## Sc2PBr (space group Fmmm), under 3 GPa pressure
PBEsol results
mean atomic volume: 19 Å³ per atom

## MoNbCrN3 (space group Imm2)
optB88-vdW results
total magnetic moment per atom: 0.5 μB/atom

## ScAl3N4 (space group Pm-3m), +1% uniaxial strain along [110]
PBE results
elastic strain energy: 1.298 meV atom⁻¹
applied uniaxial stress (σ > 0 for tension): 4.408 GPa

## NbTi3Si2Ge2 (space group Pmm2), ε_biax = -0.8% in the (001) plane
PBEsol results
DOS within ~0.2 eV of EF: 0.532 states/eV per atom
elastic strain energy: 2.041 meV atom⁻¹
⟨σ∥⟩ (tension positive): -2.328 GPa